DFT results

| Compound | Symmetry | System | Theory | Average volume per atom [Å³ per atom] |
|---|---|---|---|---|
| Ta2TiCo9 | P-3m1, No. 164 | -1.5% (0001) biaxial strain | hybrid DFT (HSE06) | 11.1 |
| CaScTaAu2 | I-4m2, No. 119 | - | PET-MAD-S 1.6 (machine-learned potential) | 22.8 |
| B4P3Sb | Amm2, No. 38 | - | DFT-PBEsol | 13.0 |
| BaSn2Te3 | P-3m1, No. 164 | - | DFT-PBEsol | 34.7 |